DFT results

Within r²SCAN, PrRu2Ge2 [I4/mmm, No. 139] is found to have a density of electronic states g(E) within roughly 0.4 eV on either side of the Fermi level of 1.018 states/eV per atom, a spin polarization near the Fermi level of 52.87 % and a largest atomic spin magnetic moment of 2.187 Bohr magnetons. Within TM, W2TiSi2C5 [P3m1, No. 156] is found to have a density of electronic states g(E) within roughly 0.4 eV on either side of the Fermi level of 0.424 states/eV per atom. Within HSE06, Hf2ZrIrN [Cmcm, No. 63] is found to have a density of electronic states g(E) within roughly 0.4 eV on either side of the Fermi level of 0.309 states/eV per atom. Within PBEsol, Co_Ni (site 3 of 3) in CrNi7 [P-6m2, No. 187] (1 in 21) is found to have a density of electronic states g(E) within roughly 0.4 eV on either side of the Fermi level of 1.700 states/eV per atom, a spin polarization near the Fermi level of -4.31 % and a largest atomic spin magnetic moment of 1.248 Bohr magnetons. Within r²SCAN, ScPd5Te [P4/mmm, No. 123] is found to have a density of electronic states g(E) within roughly 0.4 eV on either side of the Fermi level of 0.356 states/eV per atom. Ru5Al6 [C2/m] was studied in v2-sregTM, where its density of electronic states g(E) within roughly 0.4 eV on either side of the Fermi level equals 0.713 states/eV per atom. Within r²SCAN+SOC, B_i^{×} in Pd3Sb2S2 [I2_13, No. 199] (28-atom cell) (remark: doubtful: the cells may differ in a second way, such as a distortion that only some of them made, so their differences needn't come from the stated change) is found to have a density of electronic states g(E) within roughly 0.4 eV on either side of the Fermi level of 0.335 states/eV per atom. Ga_Ti^{×} (14-fold site) in Ti4GaC2 [Cmcm, No. 63] (42-atom cell) was studied in HSE03, where its density of electronic states g(E) within roughly 0.4 eV on either side of the Fermi level equals 0.408 states/eV per atom. Within HISS, V_Ca^{×} (next to 6 Ca and 6 Sr) in Sr2Ca4La [P3m1, No. 156] (28-atom cell) is found to have a density of electronic states g(E) within roughly 0.4 eV on either side of the Fermi level of 1.085 states/eV per atom. Within HSE06, V_F^{×} in Rb2CrF6 [Fm-3m, No. 225] (36-atom cell) is found to have a density of electronic states g(E) within roughly 0.4 eV on either side of the Fermi level of 0.072 states/eV per atom, a spin polarization near the Fermi level of 100 %, a total magnetization of the cell of 9 Bohr magnetons and a largest atomic spin magnetic moment of 2.460 Bohr magnetons. H_i^{×} in AlGa [R-3m, No. 166] (under -1.5% of biaxial strain in the (0001) plane ({111} on the underlying cubic axes), 32-atom cell) was studied in HISS, where its density of electronic states g(E) within roughly 0.4 eV on either side of the Fermi level equals 0.329 states/eV per atom. Ag substituting for Ir in Ir4Cu [I4/m] (25% Ag) was studied in HSE06, where its density of electronic states g(E) within roughly 0.4 eV on either side of the Fermi level equals 0.679 states/eV per atom. Ca_Ta (site 2 of 2) in 6R-TaSe2 (1 in 8) was studied in HSE06+D3(BJ), where its density of electronic states g(E) within roughly 0.4 eV on either side of the Fermi level equals 0.353 states/eV per atom. Within HSE12, a neutral C interstitial in Ca2Rh3Ni [R-3m] (24-atom cell) is found to have a density of electronic states g(E) within roughly 0.4 eV on either side of the Fermi level of 0.358 states/eV per atom. Within PBEsol, Ta2Pd9Ni [P4/mmm] is found to have a density of electronic states g(E) within roughly 0.4 eV on either side of the Fermi level of 0.677 states/eV per atom, a spin polarization near the Fermi level of -27.60 % and a largest atomic spin magnetic moment of 0.481 Bohr magnetons. Within r²SCAN, Ti2Ir2Co2ZnGa [P-4m2, No. 115] is found to have a density of electronic states g(E) within roughly 0.4 eV on either side of the Fermi level of 0.349 states/eV per atom, a spin polarization near the Fermi level of 49.95 % and a largest atomic spin magnetic moment of 1.114 Bohr magnetons. Ba_Sr in SrCuZn3 [C2/c, No. 15] (1 in 6) was studied in PBEsol, where its density of electronic states g(E) within roughly 0.4 eV on either side of the Fermi level equals 0.537 states/eV per atom. HfPtGe [P31m, No. 157] was studied in OFR2 (remark: doubtful: the cell's symmetry or starting geometry may have kept it from a lower structure), where its density of electronic states g(E) within roughly 0.4 eV on either side of the Fermi level equals 0.393 states/eV per atom. Within HSE06, Ag2Au3Sn [C2, No. 5] is found to have a density of electronic states g(E) within roughly 0.4 eV on either side of the Fermi level of 0.249 states/eV per atom. RuO2 [Pa-3, No. 205] was studied in HISS, where its density of electronic states g(E) within roughly 0.4 eV on either side of the Fermi level equals 0.258 states/eV per atom. Within PBEsol, Pb substituting for Cr in TaCr2 [Fd-3m] (1 in 16) is found to have a density of electronic states g(E) within roughly 0.4 eV on either side of the Fermi level of 0.941 states/eV per atom. Within LDA, Ti4Ir7Si6 [Im-3m, No. 229] is found to have a density of electronic states g(E) within roughly 0.4 eV on either side of the Fermi level of 0.709 states/eV per atom. Within rev-vdW-DF2, Ta2RuCo3Ni2 [Cmmm, No. 65] is found to have a density of electronic states g(E) within roughly 0.4 eV on either side of the Fermi level of 0.829 states/eV per atom, a spin polarization near the Fermi level of -26.78 % and a largest atomic spin magnetic moment of 0.678 Bohr magnetons. V2Mo2Ge3Si5 [Amm2, No. 38] was studied in MS-PBEl, where its density of electronic states g(E) within roughly 0.4 eV on either side of the Fermi level equals 0.353 states/eV per atom.